DFT results

- Rb₂LiGdCl₆ (space group Fm3̄m): r2SCAN+rVV10 electron DOS mass mde 26 m0, effective DOS Nc (T = 300 K) 3.4e+21 cm⁻³, spacing of the two lowest conduction bands in the spin channel of the CBM 0.06 eV, ΔE from CBM to opposite-spin CBM 0.95 eV, mh 2.0 m0, valence band DOS mass 7.8 m0
- Rb3Ce2TmS6 (space group C2/m): r2SCAN+rVV10 electron DOS mass mde 1.7 m0, effective DOS Nc (T = 300 K) 5.8e+19 cm⁻³, spacing of the two lowest conduction bands in the spin channel of the CBM 0.08 eV, valence band DOS mass 32 m0, hole effective density of states (Nv) at room temperature 4.5e+21 cm⁻³, separation of the two highest valence bands in the VBM spin channel 0.00 eV
- Li₄Pa₃S₈ (space group C2): r²SCAN electron DOS mass mde 17 m0, effective DOS Nc (T = 300 K) 1.8e+21 cm⁻³, spacing of the two lowest conduction bands in the spin channel of the CBM 0.00 eV, valence band DOS mass 19 m0, hole effective density of states (Nv) at room temperature 2.1e+21 cm⁻³, separation of the two highest valence bands in the VBM spin channel 0.08 eV
- K₂PbCd₂Te₄ (space group C2/m): r2SCAN+rVV10 electron DOS mass mde 0.58 m0, effective DOS Nc (T = 300 K) 1.1e+19 cm⁻³, energy separation between the two lowest conduction bands 0.08 eV, mh 0.62 m0, valence band DOS mass 1.9 m0, hole effective density of states (Nv) at room temperature 6.7e+19 cm⁻³
- Cs₂RbMnF₆ (space group I4/m): r2SCAN+U electron DOS mass mde 5.8 m0, effective DOS Nc (T = 300 K) 3.5e+20 cm⁻³, spacing of the two lowest conduction bands in the spin channel of the CBM 3.22 eV, ΔE from CBM to opposite-spin CBM 2.04 eV, mh 4.2 m0, valence band DOS mass 8.1 m0
- Na3Mn(CO3)(PO4) (space group P21/m): r2SCAN+U electron DOS mass mde 0.57 m0, effective DOS Nc (T = 300 K) 1.1e+19 cm⁻³, spacing of the two lowest conduction bands in the spin channel of the CBM 1.17 eV, valence band DOS mass 17 m0, hole effective density of states (Nv) at room temperature 1.8e+21 cm⁻³, separation of the two highest valence bands in the VBM spin channel 0.08 eV
- La₂ZrO₅ (space group Pnma): r²SCAN electron DOS mass mde 4.4 m0, effective DOS Nc (T = 300 K) 2.3e+20 cm⁻³, energy separation between the two lowest conduction bands 0.00 eV, mh 3.9 m0, valence band DOS mass 4.8 m0, hole effective density of states (Nv) at room temperature 2.6e+20 cm⁻³
- La₃YO₆ (space group Ia3̄): r²SCAN electron DOS mass mde 0.66 m0, effective DOS Nc (T = 300 K) 1.4e+19 cm⁻³, energy separation between the two lowest conduction bands 0.72 eV, mh 1.9 m0, valence band DOS mass 1.6 m0, hole effective density of states (Nv) at room temperature 5.2e+19 cm⁻³
- GaTc3O12 (space group R3c): r²SCAN electron DOS mass mde 14 m0, effective DOS Nc (T = 300 K) 1.3e+21 cm⁻³, energy separation between the two lowest conduction bands 0.00 eV, mh 14 m0, valence band DOS mass 17 m0, hole effective density of states (Nv) at room temperature 1.8e+21 cm⁻³
- Cs3MnBr5 (space group I4/mcm): r2SCAN+U+rVV10 electron DOS mass mde 1.5 m0, effective DOS Nc (T = 300 K) 4.6e+19 cm⁻³, spacing of the two lowest conduction bands in the spin channel of the CBM 0.03 eV, ΔE from CBM to opposite-spin CBM 0.04 eV, mh 4.8 m0, valence band DOS mass 4.6 m0
- Rb2NdYSe4 (space group P2/m): r2SCAN+rVV10 electron DOS mass mde 1.2 m0, effective DOS Nc (T = 300 K) 3.2e+19 cm⁻³, energy separation between the two lowest conduction bands 0.02 eV, mh 0.74 m0, valence band DOS mass 1.4 m0, hole effective density of states (Nv) at room temperature 4.3e+19 cm⁻³
- AcFeSbO₆ (space group P3̄1c): r2SCAN+U electron DOS mass mde 0.72 m0, effective DOS Nc (T = 300 K) 1.5e+19 cm⁻³, spacing of the two lowest conduction bands in the spin channel of the CBM 0.10 eV, ΔE from CBM to opposite-spin CBM 1.50 eV, mh 2.5 m0, valence band DOS mass 1.9 m0